formula; symmetry; case; functional; remark; result
NbW3S4Se4; Pm; +1.5% uniaxial strain along [010], other dimensions held; PBE; -; density of states within about 0.4 eV of the Fermi energy 0.239 states/eV per atom
orthorhombic barium chloride; -; +0.75% biaxial strain in the (100) plane; PET-OMat-S (machine-learned potential); -; "E_strained − E_unstrained 0.429 meV per atom; average in-plane stress (tensile positive) 0.304 GPa"
Ti3Ir3GeSi2; P-6; +2% biaxial strain in the (0001) plane, other dimensions held; PBEsol; -; "nearest-neighbor distance averaged over all atoms 2.523 Å; shortest Si–neighbor distance in the first coordination shell 2.436 Å; d_max from Si to its first coordination shell 2.707 Å"
PbSi3C3Sn; P3m1; -1.6% biaxial strain in the (0001) plane; rev-vdW-DF2; -; "E_strained − E_unstrained 10.04 meV per atom; average in-plane stress (tensile positive) -6.735 GPa"
Ag3Co; Imm2; -; MACE-MPA-0 (machine-learned potential); -; volume 16.4 Å^3/atom
In3AlO6; Cm; -; PBE; -; hole effective mass (harmonic mean over directions) 1.522 m_e
Fe4Pt; I4/mmm; -; revPBE; doubtful: it includes the strain energy of another functional's geometry; ΔE_f -0.10 eV per atom
TiN (titanium nitride); -; +0.75% biaxial strain in the (001) plane; r²SCAN+rVV10; -; "density of states within about 0.2 eV of the Fermi energy 0.412 states/eV per atom; Fermi velocity averaged over the Fermi surface 7.232 10⁵ m/s; E_strained − E_unstrained 2.199 meV per atom; average in-plane stress (tensile positive) 5.007 GPa"